Simulation summary

Formula  Case  Theory  Remark  Result
SiCH3* → CH3* + Si* step on the (001) face of Al/Cu-terminated η2-CuAl, indexed with b < c < a  -  harmonic transition-state theory on RPBE//rev-vdW-DF2  -  log10 of the forward rate constant in s⁻¹ (200 °C) 1.9; log10 of the forward rate constant in s⁻¹ (300 °C) 3.8; log10 of the forward rate constant in s⁻¹ (400 °C) 5.1; log10 of the backward rate constant in s⁻¹ (300 °C, per site at unit coverages) 3.0
Re(0001) with a terrace F density of 8.6 per nm²  etch step *ReF4 + *F → ReF5(g) (the Re is an adatom, and takes F from the terrace), lateral cell area of 1.05 nm²  RPBE//r2SCAN+rVV10  not checked against measurements; the reference surface relaxed to a lower form; the surface rearranged as it relaxed  reaction energy (to the adsorbed products, before desorption) 0.09 eV